Calculations on a recoil event initiated on the carbon sublattice of C [Fd-3m] (individual trajectory, 184-atom cell, T = 0 K, struck atom bound to 4 C atoms and given 35.7 eV of kinetic energy, directed about 3° from [111] and 3° from the direction of a bonding partner, C atom 1.5 Å forward along the recoil axis at a lateral offset of 0.1 Å) with r2SCAN molecular dynamics yield a number of vacant C sites left of 1, a number of atoms left out of place (interstitial, shifted or on another element's site) of 2, a number of atoms that took a like atom's site of 0.00 and a final distance of the struck atom from its site of 0.1 Å.

Calculations on a recoil event initiated on the carbon sublattice of SiC [F-43m] (individual trajectory, 184-atom cell, T = 0 K, struck atom bound to 4 Si atoms and given 22.6 eV of kinetic energy, directed about 3° from [111] and 68° from the direction of a bonding partner, Si atom 3.2 Å forward along the recoil axis at a lateral offset of 1.6 Å) with r2SCAN molecular dynamics yield a number of vacant C sites left of 1, a number of vacant Si sites left of 0.00, a number of atoms left out of place (interstitial, shifted or on another element's site) of 2, a number of atoms that took a like atom's site of 0.00 and a final distance of the struck atom from its site of 5.8 Å.